{"formula": "Fe2NbZrP2", "sg": "Pmn21", "case": "under +3% shear between [001] and [010]", "xc": "PBEsol+DMFT", "largest lasting magnetic moment of any d shell in the paramagnetic regime [μ_B]": 0.239, "largest instantaneous d-shell magnetic moment [μ_B]": 1.714, "m*/m_band": 1.299}
{"formula": "Hg3ZnTe4", "sg": "Fmm2", "xc": "mBJ", "calculated bandgap energy [eV]": 0.5}